Calculated properties

1. NaBe2Zn2P3 (C2/m): DFT-PBEsol unit-cell edge length a 6.698 Å, unit-cell parameter b 3.869 Å, unit cell dimension c 10.32 Å, mass per unit volume 3.368 g/cm^3, mean nearest-neighbor separation 2.317 Å, avg. distance from Be to its 3 NNs 2.329 Å
2. In3Te (Pnma), (001) facet, film thickness 9.7 Å: PET-OMAD-S (machine-learned potential) surface energy 0.29 J/m^2
3. SrPd3Si (C2/m), Pt_Pd (12-fold site), 1 in every 18 substituted: PET-MAD-S 1.6 (machine-learned potential) (remark: doubtful: it relaxed to a cell whose proportions differ from the given one's by over 8%) energy of substitution -0.28 eV
4. Sc2HfPd3Ge3 (Amm2), (010) facet, film thickness 5.8 Å: PET-OMat-S (machine-learned potential) surface energy 1.55 J/m^2
5. Mg3Gd (Fm-3m), Y_Gd, 1 in every 8 substituted: DFT-r2SCAN (remark: not the ground state) D(E) averaged from about 0.4 eV below to about 0.4 eV above EF 0.432 states/eV per atom, degree of spin polarisation around EF 5.88 %, net μ_spin per cell 52.03 μ_B, highest spin magnetic moment among all atomic sites 7.359 μ_B
6. MgLa2Al7 (P-4m2): DFT (LDA) D(E) averaged from about 0.4 eV below to about 0.4 eV above EF 0.474 states/eV per atom
7. KHoS2 (R-3m), (11-20) facet, film thickness 4.0 Å: SOGGA (remark: not the ground state) net magnetic moment μ 1.00 μ_B/atom
8. γ-tellurium dioxide (P2_12_12_1): ωB97X calculated largest energy gap near the Fermi level 9.098 eV, calculated HOMO-LUMO gap 9.098 eV [experiment: TeO2 (amorphous): optical gap 3.79 eV (bulk glass)]
9. In2AlSb3 (P1), Se_Sb (next to 3 Al, 1 In and 2 Sb), 1 in every 18 substituted: DFT-PBEsol unit-cell edge length a 4.287 Å, unit-cell parameter b 4.259 Å, unit cell dimension c 8.561 Å, average distance from the impurity site to the 6 nearest atoms 2.990 Å, relative change in mean atomic volume -0.049 %
10. Fe10GaAl5 (C2), Al_Fe^{0} (14-fold site), supercell of 32 atoms: DFT-PBEsol D(E) averaged from about 0.4 eV below to about 0.4 eV above EF 0.765 states/eV per atom, degree of spin polarisation around EF -38.80 %, net μ_spin per cell 35.05 μ_B, highest spin magnetic moment among all atomic sites 2.388 μ_B
11. CeCuOS (P4/nmm), (100) facet, film thickness 7.7 Å: MACE-MPA-0 (machine-learned potential) surface energy 0.76 J/m^2
12. NbCoCuIn (F-43m): DFT-r2SCAN volume 14.6 Å³/atom